First-principles data

1. amorphous In-Ga-Zn oxide (In:Ga:Zn = 1:4:1), Ga atom (with a share of the trapped electrons; neighbours O at 1.92, 1.96 and 1.98 Å; nearest metal In at 2.78 Å; 1.61 Å from the defect) at an O vacancy (charge 0; the missing O was bonded to 3 In and 1 Ga; nearest metals Ga at 1.6 Å, In at 1.8 Å, In at 2.6 Å, In at 2.7 Å and Ga at 3.2 Å): DFT-r2SCAN (remark: such values missed their lab check; a learned potential made the glass) ⁷¹Ga quadrupolar coupling constant C_Q -19.9 MHz, electric-field-gradient (EFG) asymmetry η 0.36
2. interstitial H in amorphous In2O3 (in cells of 150 atoms), total charge -1, r(H–In)₁ = 1.78 Å, r(H–In)₂ = 1.99 Å, r(H···O) = 2.29 Å to the nearest O: DFT-r2SCAN (remark: a learned potential made the glass; this method's wavenumbers just missed their lab check) highest hydrogen mode frequency, harmonic 1644 cm^-1, Bader net charge on hydrogen -0.41 e
3. a bilayer of MoSiGeN4 (N-Si-N-Mo-N-Ge-N from the bottom) on MoSiGeN4 (N-Ge-N-Mo-N-Si-N from the bottom) midway between AbBcBbA BcCaCcB and AbBcBbA CaAbAaC stacking, sites lettered from the bottom, anions in capitals: optB86b-vdW (remark: not checked against measurements) stacking energy relative to AbBcBbA BcCaCcB 13.39 meV per unit cell, vertical distance between the nearest atomic planes of adjacent layers 3.071 Å
4. gas-phase dissociative ionization e⁻ + Mo(EtCp)H2 → Mo(EtCp)H + H⁺ + 2 e⁻: CCSD(T)//ωB97X-D3(BJ) (remark: not checked against measurements; a ground state's spin is unsure) reaction threshold energy from thermochemistry at 0 K 16.36 eV
5. TaCl<sub>5</sub> on unpassivated AlN(10-10), intact molecule, surface coverage 1.08 nm^-2: rev-vdW-DF2//r2SCAN+rVV10 (remark: not checked against measurements; partly dissociated, with a bond stretched by over 18%; at best metastable, as a reacted form is lower in r2SCAN+rVV10) electronic adsorption energy ΔE<sub>ads</sub>, exothermic negative -5.14 eV
6. CH<sub>3</sub>CH<sub>2</sub>CH<sub>2</sub>* → CH<sub>3</sub>CH<sub>2</sub>CH* + H* on the Al-terminated Ni<sub>2</sub>Al<sub>3</sub>(10-11) surface: rev-vdW-DF2 (remark: this method missed its lab check) energy barrier for the surface reaction from the adsorbed initial state 1.40 eV
7. H-occupied O vacancy in amorphous In-W oxide with In:W = 5:1, charge state +1, H–In bond lengths 1.78, 2.06 and 2.44 Å, nearest H–O distance 2.62 Å: DFT-r2SCAN (remark: a learned potential made the glass; this method's wavenumbers just missed their lab check) highest hydrogen mode frequency, harmonic 1689 cm^-1, Bader net charge on hydrogen -0.45 e
8. ZnInGaO4 (R3m), Au on In's site, ordered model, charge +2: r2SCAN + T-matrix (remark: not checked against measurements; the defect's scattering is probably a little low; a charged defect's resonance can depend on the cell's size; the change in the bonds probably reaches beyond the atoms calculated; the real, disordered material conducts heat much less well) lowest frequency of resonant phonon scattering, identified from phase shifts, sharp or broad 2.4 THz
9. aqueous cleavage of the Si-O bond of Si(OH)F2-OH by two HF, explicit solvation by 3 extra waters, 1 molar etchant in preassociated form, associative channel, distinct from the lowest channel identified: ωB97M-V/C-PCM//B3LYP-D4 (remark: this method missed its lab check) largest free energy barrier at 25 °C measured from the reactants or any preceding minimum 46.5 kJ mol⁻¹
10. amorphous SiC:H with a hydrogen content of 42 at.% (simulation cell Si<sub>40</sub>C<sub>44</sub>H<sub>60</sub>), reaction Si-CH3 + HBr → Si-Br + CH4 of one molecule with one Si-CH3 bond, one Si–C bond (1.88 Å, chosen for a low saddle-point energy), Si under attack 4-fold coordinated by C, leaving C shared by 3 H and 1 Si at 106°, 108° and 120° to the bond: r2SCAN+rVV10 (remark: barely checked against measurements; the glass is a bond-switching model; probably about 0.2 eV too low, to judge by coupled cluster on molecules) energy of the transition state with respect to the separated reactants (free molecule and glass) 1.28 eV, activation energy E<sub>a</sub> from the lowest-energy pre-reaction state at the bond 0.70 eV
11. Al (aluminum) (Fm-3m, cubic), free-standing [111] nanowire (d = 2.41 nm), 199-atom repeat unit: RPBE on rescaled r2SCAN geometries (remark: this method missed its lab check on elements' work functions) work function Φ 4.01 eV
12. pre-reactive complex for gas-phase ligand exchange between GeCl(CH<sub>3</sub>)<sub>3</sub> and Al(CH<sub>3</sub>)<sub>3</sub> to form Ge(CH<sub>3</sub>)<sub>4</sub> and Al(CH<sub>3</sub>)<sub>2</sub>Cl, spin singlet: ωB97X-D3(BJ) molar entropy at 298 K and 1 bar referenced to the isolated reactants -158.4 J/(mol K), sum of Hirshfeld charges on the atoms of the first reactant 0.27 e
13. Mn atom inserted into amorphous Si<sub>2</sub>N<sub>2</sub>O, mean of per-cell minimum-energy sites: DFT-r2SCAN (remark: not checked against measurements; a learned potential made the glass; the guest binds to a flaw of the glass in some cells) (+2/+1) double donor level above the valence band 1.26 eV, (+1/0) donor level above the valence band 1.32 eV
14. deposition of TiSi<sub>2</sub>(s) from TiCl<sub>4</sub>(g) and 2 Si<sub>3</sub>H<sub>8</sub>(g), releasing 2 SiCl<sub>2</sub>(g), 4 H<sub>2</sub>(g) and 2 SiH<sub>4</sub>(g): ωB97M-V with measured sublimation enthalpies and rev-vdW-DF2's formation energy of the solid (remark: this method missed its lab check) Δ<sub>r</sub>H(298 K) 0.74 eV
15. m-zirconia, titanium–vacancy complex (Ti<sub>Zr</sub>–V<sub>O</sub>), charge -1, spin 1/2, on the O site with 3 Zr at a mean 2.09 Å, about C1 symmetry, nucleus: Zr with 6 O at 2.04 to 2.29 Å, 3.36 Å from the atom with the most spin: DD-PBE0 on HSE06 geometries (remark: not checked against measurements; the sign means little, as η is near 1) ⁹¹Zr quadrupole coupling constant C<sub>Q</sub> 31.3 MHz
16. OH-terminated α-cristobalite SiO<sub>2</sub>(101) with 4.9 single Si-OH groups per nm², band of the Si-O stretch of O bonded to Hf and Si (mixed with the Hf-O stretch of O bonded to Hf and Si; one mode per cell) at the reacting site before the step O-HfCl3* + H2 → O-HfHCl2* + HCl (earlier: HfCl4 binds at O-H and loses Cl as HCl), A<sub>cell</sub> = 1.6 nm²: rev-vdW-DF2 (remark: such values missed their lab check in r2SCAN+rVV10) harmonic frequency 997 cm^-1
17. first intermediate in the cleavage of the Si–O bond of the SiO<sub>2</sub> cluster model Si(OH)<sub>2</sub>F-OSi(OH)<sub>3</sub> by H<sub>3</sub>PO<sub>4</sub> in aqueous solution, no further explicit waters, etchant at 1 mol/L, associative path; at this point: adduct: B3LYP-D4/C-PCM d(Si–O) for the bond to the leaving group 1.645 Å
18. clean Ge(100)-p(2×2) with buckled dimers, Co atom (bonded to 7 C, and to Ge of the surface) of intact adsorbed CoCp(CO)2, surface concentration Γ = 0.78 nm⁻²: HSE06 ΔSCF on r2SCAN+rVV10 geometries (remark: not checked against measurements; less sure, as electrons probably drifted into a level that the hole pulls down; less sure for a transition metal in a compound) ΔE<sub>B</sub>(Co 2p3/2) w.r.t. Co bonded to 7 C in gas-phase CpCo(CO)2 -0.35 eV
19. CHCHO* → CHCO* + H* on Ir(100): optB88-vdW//rev-vdW-DF2 (remark: not checked against measurements) surface reaction energy ΔE, each adsorbate in its own cell -0.16 eV
20. zinc-blende GaP (F-43m), Ru on Ga's site, charge +1, no free-carrier scattering, 1e20 defects/cm³: PBEsol (partly with r2SCAN force constants) + T-matrix and Boltzmann transport (remark: the same calculation in r2SCAN missed its lab check on dopants that give free carriers; the defect's scattering is probably a little low; from a small supercell, whose images affect the defect strongly) κ<sub>lat</sub> at 300 K with the defect modeled as a pure force-constant perturbation 69.2 W/mK
21. the reaction Ti(CH3)Cl3* → Ti(CH2)Cl3* + H* on Al-terminated γ-TiAl(110) precovered with 8.8 CH3 per nm², 1.37 nm² cell: harmonic transition-state theory on optB88-vdW//rev-vdW-DF2 (remark: the same calculation in rev-vdW-DF2 missed its lab check on clean surfaces' barriers; the surface itself rearranges; the layer has a lower arrangement that the search missed; the search may have missed a lower arrangement of the layer; may include a further rebuilding of the surface; the layer is metastable; only an estimate, as no saddle converged; may be too fast, as any rise to the separated fragments isn't counted) log10(k<sub>f</sub>/s⁻¹) at 200 °C 1.0, log10(k<sub>f</sub>/s⁻¹) at 300 °C 3.1, log10(k<sub>f</sub>/s⁻¹) at 400 °C 4.6
22. a-HfO<sub>2</sub>-coated a-Al<sub>2</sub>O<sub>3</sub>, O atom (bonded to 3 Al at 1.77 to 1.81 Å; 2.0 Å from the defect's centre; 3.0 Å into the amorphous Al2O3 from the interface) at an O vacancy (charge +2; 4.2 Å into the amorphous Al2O3 from the interface) in a stack: r2SCAN ΔSCF on HSE06 geometries (remark: atoms' shifts narrowly missed their lab check; one small model of the interface; includes a wider rearrangement of the stack) O 1s core-level shift with respect to the mean binding energy in the interior of a-Al<sub>2</sub>O<sub>3</sub> without the defect 1.56 eV
23. an O vacancy with added NH near the interface of amorphous HfO2 on amorphous In2O3, 1.0 Å into the amorphous HfO2 from interface 1: DFT-HSE06 (remark: one site in one model; the passivant doesn't stay bonded at the defect; the defect moves or rebonds away from this site; its depth differs with its charge) net spin magnetic moment in charge state +6 0.00 Bohr magnetons
24. MgZnO<sub>2</sub> (Pmc2₁) with Nb replacing 3.12% of the Mg atoms, a dopant density of 6.6×10²⁰ cm⁻³, neutral dopants arranged periodically in an ordered alloy, fixed undoped r2SCAN cell, without spin-orbit interaction: LAK on r2SCAN geometries (remark: the same calculation in HSE06 missed its lab check) optical (conductivity) effective mass of electrons in the a direction (undoped host, RBA, same carrier density) 0.432 mₑ, rigid-band optical effective mass of the undoped host along the b axis at the same electron density 0.449 mₑ, rigid-band optical mass m*<sub>opt</sub> along c of the undoped crystal at matched electron density 0.442 mₑ